First-principles data

Formula; Space group; Case; Theory; Remark; Highest-frequency Γ mode without LO–TO splitting [cm-1]
intermetallic Lu₁₀CuAu; I4/mmm; -; PET-OMAD-S (machine-learned potential); without LO-TO splitting; 112
HfIrCu; Cmcm; -2.25% biaxial strain in the (010) plane, other dimensions held; PET-MAD-S 1.6 (machine-learned potential); without LO-TO splitting; 266
Mn2FeNi; Pmm2; at 2 GPa; MEAM (force field); without LO-TO splitting; 257
As4 B4 In1 N1; R3m; (101̄0) plane strained biaxially by +2.4%, remaining dimensions unchanged; r2SCAN; without LO-TO splitting; 895